| Crystal | Symmetry | System | Theory | Remark | Result |
|---|---|---|---|---|---|
| (100)-oriented W₇Mo₅ surface | C2/m, No. 12 | 20.0 Å film | hybrid DFT (HSE06) | doubtful: it includes the strain energy of another functional's geometry | surface energy γ 3.53 J/m^2 |
| (010)-oriented CaAuBiSe₃ surface | P2₁/m, No. 11 | 6.0 Å film | DFT (PBEsol) | - | avg. NN distance rNN 2.609 Å; height difference between the highest and lowest nuclei in the film 5.482 Å; closest atom–atom distance 2.413 Å |
| Sr2IrGe | R3m | - | hybrid DFT (HSE06) | - | ΔHf -0.51 eV/atom |
| Ca₂Pd₄SnSi₃ | P-4m2, No. 115 | Ge_{Si} (5-fold site), 1 in 12 | DFT (PBEsol) | - | electronic density of states near the Fermi level (within about 0.4 eV) 0.472 states/eV per atom |
| In3Sb2 | P-3m1 | (10-10) surface, 12.7 Å film | hybrid DFT (HSE06) | - | electron work function 4.28 eV |
| InAl₃B₄As₈ | Cm, No. 8 | neutral As_{B} (site 2 of 4), 48-atom cell | HSE12 | - | electronic density of states near the Fermi level (within about 0.4 eV) 0.039 states/eV per atom |
| (001)-oriented Ca₂LaSbO₆ surface | P2₁/c, No. 14 | 16.5 Å film | HLE16 | doubtful: the cells may differ in a second way, such as a distortion that only some of them made, so their differences needn't come from the stated change | conduction band minimum below the vacuum level 3.75 eV |
| Nb5WC3 | P3m1 | Cr substituting for W, 1 in 4 | r²SCAN+rVV10 | - | electronic density of states near the Fermi level (within about 0.4 eV) 0.409 states/eV per atom |
| RaF2 | Fm-3m | (110) surface, 11.2 Å film | DFT (PBEsol) | - | surface energy γ 0.41 J/m^2 |
| (001)-oriented Pt₂Pd₅ surface | C2/m, No. 12 | 18.2 Å film | DFT (PBEsol) | - | electron work function 4.88 eV |
| RhCoP | P4/nmm | - | PET-OMat-S (machine-learned potential) | - | atomic volume 12.0 Å3/atom |
| zircon-type ZrSiO₄ | - | Ag_{Si}, 1 in 6 | DFT (r2SCAN) | - | total spin moment ms of the cell 1 μ_B; largest on-site spin moment 0.311 μ_B |